First-principles data

compound & symmetry & method & remark & highest zone-center phonon frequency [cm-1] \\
\hline
Al$_2$InNP$_2$ & I$\bar{4}$m2 & DFT (PBEsol) & without LO-TO splitting & 483 \\
CuCo$_2$Zr$_3$ & P4/mmm & DFT (PBEsol) & without LO-TO splitting & 212 \\
VTiO$_4$ & I4$_1$md & DFT (PBEsol) & without LO-TO splitting & 793 \\
AlAgLa$_4$ & P4/mmm & DFT (PBEsol) & without LO-TO splitting & 213 \\
Sn$_3$InPt$_2$Sr$_2$ & Cm & PET-MAD-S 1.6 (machine-learned potential) & without LO-TO splitting & 156 \\
GaRhRuZr & F$\bar{4}$3m & PET-OMat-S (machine-learned potential) & without LO-TO splitting & 207 \\
AgMo$_6$ & Fmmm & EAM (force field) & without LO-TO splitting & 282 \\
TiNi3Al4 & I4/mmm & SevenNet-0 (machine-learned potential) & without LO-TO splitting & 345 \\
Hf2TiGe2 & P4/mbm & SevenNet-l3i5 (machine-learned potential) & without LO-TO splitting & 260 \\
TaCoBaO$_5$ & C2/c & DFT (PBEsol) & without LO-TO splitting & 870 \\
FeMnGe & Pmmn & SevenNet-l3i5 (machine-learned potential) & without LO-TO splitting & 268 \\
VTi$_2$HfO$_8$ & Immm & DFT (PBEsol) & without LO-TO splitting & 788 \\